PBEsol on HSE06 geometries run on GaN (gallium nitride), complex formed by a Be substitutional on Ga and a Fe substitutional on Ga (BeGa–FeGa), 0 charge state, S = 3, near-C1 symmetry (remark: a state with opposed spins is lower; not HSE06's ground state; not a gapped ground state in this method) finished: integrated spin density summed over all Be sites = 0.02 electrons, integrated spin density summed over all Fe sites = 3.84 electrons, integrated spin density summed over all Ga sites = 0.17 electrons, integrated spin density summed over all N sites = 1.96 electrons
HSE06 run on β-gallium oxide [C2/m], complex formed by a Be substitutional on Ga and a Ga vacancy defect (BeGa–VGa), q = -1, S = 1/2, 4-fold and 6-fold coordinated Ga sites with mean O–Ga distances of 1.84 and 2.00 Å, approximate C1 symmetry (remark: this charge is never the stable one; the ground state is unsure) finished: integrated spin density summed over all Be sites = 0.00 electrons, integrated spin density summed over all Ga sites = 0.00 electrons, integrated spin density summed over all O sites = 1.00 electrons
r2SCAN on HSE06 geometries run on diamond (carbon), complex formed by a substitutional Be impurity and a substitutional Sn impurity (BeC–SnC), S = 1/2 center, net charge -1, symmetry ~C3v finished: integrated spin density summed over all Be sites = 0.21 electrons, integrated spin density summed over all C sites = 0.60 electrons, integrated spin density summed over all Sn sites = 0.19 electrons